First-principles data

- Ru_Al at the Σ3 (111)[1-10] STGB in CsCl-type NiAl, replacing Al at the most open boundary site, coverage of one solute atom per 0.57 nm²: r2SCAN (remark: not checked against measurements) segregation energy from a substitutional site in bulk NiAl (negative if bound) -0.62 eV